Simulation summary

With r2SCAN+rVV10, we obtain for MoVZr (P3m1) (keeping the ZrNbMo lattice) a density of states within about 0.2 eV of the Fermi level of 1.202 states/eV per atom and a mean Fermi velocity of 2.880 10⁵ m/s. With DFT-r2SCAN, we obtain for A15 GaV3 (+3% equibiaxial strain in (001), other strain components zero) a density of states within about 0.2 eV of the Fermi level of 1.675 states/eV per atom, an energy relative to the unstrained cell of 25.85 meV/atom and a mean in-plane stress, positive in tension of 9.859 GPa. Calculations on PtSn2 (Pnnm) with DFT (LDA) yield a density of states within about 0.2 eV of the Fermi level of 0.506 states/eV per atom. With DFT-HSE06, we obtain for RuNbWV (F-43m) (keeping the VWMoRu lattice) a density of states within about 0.2 eV of the Fermi level of 0.227 states/eV per atom. With DFT-r2SCAN, we obtain for TiMn2Ga (Fm-3m) (remark: doubtful) a density of states within about 0.2 eV of the Fermi level of 0.707 states/eV per atom, a mean Fermi velocity of 4.161 10⁵ m/s, a spin polarisation near the Fermi level of -27.06 % and a largest spin moment on one atom of 3.259 μB. Calculations on Pt3TeSSe4 (P3m1) (+2% isotropic strain within the (0001) plane) with r2SCAN+rVV10 yield a density of states within about 0.2 eV of the Fermi level of 0.299 states/eV per atom. With vdW-DF3-opt2, we obtain for GaIrMg (I4mm) (+1% isotropic strain within the (001) plane) a density of states within about 0.2 eV of the Fermi level of 0.462 states/eV per atom, a mean Fermi velocity of 3.589 10⁵ m/s, an energy relative to the unstrained cell of 1.652 meV/atom and a mean in-plane stress, positive in tension of 1.637 GPa. With TASK, we obtain for AlBAsSb (R3m) (at 8 GPa) a density of states within about 0.2 eV of the Fermi level of 0.225 states/eV per atom and a mean Fermi velocity of 11.57 10⁵ m/s.